DFT results

Formula, Symmetry, System, Theory, Remark, Calculated band gap [eV], experiment
orthorhombic NbGaGe, No. 43, -, r2SCAN+rVV10, -, 0.00, -
triclinic LiRh2Au2In7, No. 2, -, DFT (r2SCAN), -, 0.00, -
orthorhombic scandium(III) sulfide (Sc2S3), No. 62, -, hybrid DFT (HSE06), -, 1.14, Sc2S3 (Fddd): band gap 2.8 eV
triclinic Ag16Sn7MoSe8S15Cl, No. 1, -, hybrid DFT (HSE06), -, 0.47, -
Ni3GeTe2, P63/mmc, -, DFT (PBEsol), -, 0.00, -
monoclinic ordered BeSiSb0.5As1.5, No. 7, -, hybrid DFT (HSE06), -, 1.22, -
monoclinic ZnBeAsN3, No. 9, -, hybrid DFT (HSE06), -, 4.36, -
trigonal ordered W1.5Mo0.5S7, No. 156, -, G0W0 with spin-orbit coupling, -, 1.54, -
hexagonal CaMg34B70, No. 175, -, DFT (r2SCAN), -, 0.00, -
monoclinic BiCoO4, No. 13, -, r2SCAN+U, -, 0.40, -
Y2CI2, P-3c1, -, r2SCAN+rVV10, -, 0.83, -
monoclinic Al39HfN40, No. 8, -, hybrid DFT (HSE06), -, 1.20, -
rhombohedral RbAl6Si2F27, No. 155, -, hybrid DFT (HSE06), -, 9.41, -
La3Ga3Mo2O12, P1, -, hybrid DFT (HSE06), -, 1.30, -
cubic PrAcAl2O6, No. 225, -, hybrid DFT (HSE06), 4f levels left out, 4.83, -
trigonal KAgGeF6, No. 150, -, hybrid DFT (HSE06), -, 4.95, -
orthorhombic Cs2PdTe2, No. 71, -, DD-r2SCANH with spin-orbit coupling, -, 1.53, -
Bi8Ga14ZrRuO36, P2, -, r2SCANh, -, 1.74, -
trigonal Bi3Sc3Mo2Se13, No. 149, -, HSE06+D3, -, 0.98, -
rhombohedral WBSeS2, No. 160, start: r²SCAN, GW (G₀W₀@r2SCAN), -, 1.40, -
corundum-type cobalt(III) oxide, -, -, hybrid DFT (HSE06), -, 3.64, Co2O3 (phase not stated): band gap 1.8 eV (approximate value)
monoclinic Cs2InBTe5, No. 7, -, r2SCAN+rVV10, -, 1.35, -
rhombohedral NdCuO3, No. 167, -, hybrid DFT (HSE06), 4f levels left out, 1.89, -
monoclinic Ba2PbTeO6, No. 12, -, hybrid DFT (HSE06), -, 2.92, -
monoclinic Mg4Ti3O10, No. 5, -, DFT (r2SCAN), -, 3.51, -
trigonal MgBe2(PO4)2, No. 147, -, hybrid DFT (HSE06), -, 8.21, -
tetragonal La2WO6, No. 142, start: r²SCAN, GW (G₀W₀@r2SCAN), -, 5.58, -
cubic ordered Ga0.875Al0.125Sb, No. 216, -, hybrid DFT (HSE06), -, 0.93, -
SrAl2C2, P-3m1, -, HSEsol, -, 1.08, -
K2AsP2, Fmmm, -, hybrid DFT (HSE06), -, 1.14, -
double perovskite La2MgSnO6, -, -, PBE0, -, 6.56, -
tetragonal BaAu2O4, No. 88, -, DD-r2SCANH with spin-orbit coupling, -, 3.26, -